Computed values

PET-OMAD-S (machine-learned potential) predicts that monoclinic CdHgZn6Te8 (Cm) has a volume of 29.6 Å^3/atom.